First-principles data

| Crystal | Symmetry | System | Theory | Remark | Mean electron mass [electron masses] |
|---|---|---|---|---|---|
| BaPbSr$_2$Hf$_4$O$_{12}$ | #123 | - | PBE | doubtful | 0.85 |
| InGaAlN$_3$ | #8 | - | PBE | - | 0.17 |
| ordered As$_2$SSeBr$_{1.5}$Cl$_{0.5}$ | #6 | - | PBE+D3(BJ) | - | 0.35 |
| HfZr$_5$N$_6$O$_3$ | #8 | - | PBEsol | doubtful | 1.65 |
| MoSeTe | #164 | 2D form, 3 monolayers | LDA | - | 0.56 |
| Cs$_2$LiGaCl$_6$ | #166 | - | PBE | - | 0.80 |
| titanic chloride | #15 | - | LDA | - | 3.45 |
| Ag$_3$BiSe$_3$ | #161 | - | PBE | - | 0.39 |
| ordered Al$_{0.5}$InGa$_{0.5}$O$_3$ | #146 | - | PBEsol | - | 0.23 |
| In2TeSe | Cm | sheet, 2 layers | PBEsol+D3 | - | 0.14 |
| ordered ScGa$_{0.5}$Al$_{0.5}$O$_3$ | #146 | - | PW91 | - | 0.61 |
| beta-zirconium nitride iodide | - | - | optB88-vdW | - | 0.89 |
| rhombohedral indium monoselenide | - | 2D form, 3 monolayers | rev-vdW-DF2 | - | 0.13 |
| ordered Mg$_{0.5}$Zn$_{0.5}$SiO$_3$ | #146 | - | PBE+D3 | - | 0.36 |
| GaAl$_2$P$_2$As | #8 | - | PBE+D3(BJ) | doubtful | 0.35 |
| HfSSe | #12 | 2D form, 3 monolayers | LDA | - | 0.39 |
| ScInAl$_2$O$_6$ | #146 | - | r²SCAN | - | 0.45 |
| cubic cesium lead trichloride | - | - | PBE | - | 0.29 |
| silver(I) fluorosulfate | #12 | - | LDA | - | 0.55 |
| NaLiCoAlO$_4$ | #8 | - | PBE+U | - | 1.60 |
| Sb2SeTe2 | Pm | sheet, 2 layers | PBE+D3(BJ) | - | 0.10 |
| BN | P-6m2 | sheet, 2 layers | GLLB-SC | - | 0.54 |
| ordered Ba$_{0.25}$Sr$_{0.75}$FCl | #107 | - | PBE+D3(BJ) | - | 0.60 |
| Al$_4$GeO$_8$ | #12 | - | LAK | - | 0.43 |